Calculated properties

A (10-10) slab of hafnium gallium nitride Hf2GaN in P6_3/mmc, No. 194 (5.5 Å thick film) was studied in HSE06, where its density of states N(E) averaged over approximately E_F ± 0.2 eV equals 0.232 states/eV per atom.
Within r²SCAN, a (110) slab of WCr4 intermetallic in I4/m, No. 87 (9.2 Å thick film) is found to have a density of states N(E) averaged over approximately E_F ± 0.2 eV of 0.720 states/eV per atom.
Within GGA-PBEsol, a (100) slab of Pt7Sn3 intermetallic in C2/m, No. 12 (7.6 Å thick film) is found to have a density of states N(E) averaged over approximately E_F ± 0.2 eV of 0.483 states/eV per atom.
gold difluoride (AuF2) in Cmce, No. 64 was studied in rVV10, where its density of states N(E) averaged over approximately E_F ± 0.2 eV equals 0.532 states/eV per atom.
Within r²SCAN, a (100) slab of zirconium platinum germanide ZrPt7Ge2 in I4/mmm, No. 139 (6.0 Å thick film) is found to have a density of states N(E) averaged over approximately E_F ± 0.2 eV of 0.477 states/eV per atom.
Within optB88-vdW, a (0001) slab of Hf3ZrIn3 intermetallic in P6_3/m, No. 176 (12.5 Å thick film) is found to have a density of states N(E) averaged over approximately E_F ± 0.2 eV of 0.951 states/eV per atom.
The (101) surface of NiAlNO in P4/nmm (15.6 Å film) was studied in HSE06, where its density of states N(E) averaged over approximately E_F ± 0.2 eV equals 0.080 states/eV per atom.
Within TM, a (100) film of RuCuAl4 (about 12 Å thick) (remark: doubtful) is found to have a density of states N(E) averaged over approximately E_F ± 0.2 eV of 0.406 states/eV per atom.